Simulation summary

We ran HSE06-D3(BJ)//r2SCAN+rVV10 on the etch step *AsH + HF(g) → F (on 1 Ga) + *AsH-H (HF splitting its H-F bond; once the site has reacted with 1 HF) on pristine In₀.₅Ga₀.₅As(110) (cell area 1.46 nm²) (remark: not checked against measurements; other bonds change too; the alloy is an ordered stand-in) and found that its energy of the same dissociation (from the separated reactants to its lowest product found, which may be bonded otherwise than in the equation) is -0.42 eV. When the etch step Cl2(g) → Cl (on 1 Ga and 1 N) + Cl (on 1 Ga) (Cl2 breaking its Cl-Cl bond) on clean GaN(101̄0) surface (0.99 nm² supercell) is calculated with rev-vdW-DF2//r2SCAN+rVV10 (remark: not checked against measurements), the energy of the same dissociation (from the separated reactants to its lowest product found, which may be bonded otherwise than in the equation) is -2.93 eV. We ran r2SCAN+rVV10 on the etch step *HfF4 + HF(g) → *HfF4-F + H (on 1 O) (HF splitting its H-F bond) on fluorine-terminated m-HfO₂(1̄11) with a F surface density of 18.3 nm⁻² (initial first coordination shell of one Hf: O at 1.96, 1.98, 2.22 Å and F at 2.01, 2.05, 2.14, 2.34 Å, in-plane cell area 1.31 nm²) (remark: not checked against measurements; an adsorbed atom ends beneath the surface; other bonds change too; the surface is metastable, as it has a lower form) and found that its energy of the same dissociation (from the separated reactants to its lowest product found, which may be bonded otherwise than in the equation) is -0.16 eV. We ran RPBE//r2SCAN+rVV10 on the etch step HF(g) → F (on 1 La) + H (on 1 OH), with the surface's La-O parted (HF splitting its H-F bond, starting over La and O) on hydroxylated hexagonal La2O3(0001), with 10.0 OH per nm² (cell area 1.20 nm²) (remark: not checked against measurements; other bonds change too; the surface has many forms, and lower ones may exist; the surface is metastable, as it has a lower form) and found that its energy of the same dissociation (from the separated reactants to its lowest product found, which may be bonded otherwise than in the equation) is -1.27 eV. When the etch step CHF3(g) → CHF2 (on 1 S) + F (on 2 Mo) (CHF3 breaking its C-F bond) on monolayer MoS2, with one top S in 16 missing (1.40 nm² supercell) is calculated with rev-vdW-DF2//r2SCAN+rVV10 (remark: not checked against measurements), the energy of the same dissociation (from the separated reactants to its lowest product found, which may be bonded otherwise than in the equation) is 0.82 eV.